Calculated properties

We ran r2SCAN on HSE06 geometries on a Cr-for-Al substitution (CrAl) in alpha-alumina (R-3c) (charge 0, spin 3/2, about C3 symmetry, nucleus: Al with 6 O at 1.85 to 1.98 Å, 3.53 Å from the atom with the most spin, mean of 3 alike) and found that its ²⁷Al C<sub>Q</sub> is 2.13 MHz and its ∫(ρ↑ − ρ↓) dV over the atom's Voronoi cell is 0.003 electrons.

We ran DD-PBE0 on HSE06 geometries on a N interstitial (N<sub>i</sub>) in 2H-aluminum nitride (charge 0, spin 1/2, about Cs symmetry, nucleus: Al with 4 N at 1.83 to 1.88 Å, 1.83 Å from the atom with the most spin) and found that its ²⁷Al C<sub>Q</sub> is 8.96 MHz and its ∫(ρ↑ − ρ↓) dV over the atom's Voronoi cell is -0.003 electrons.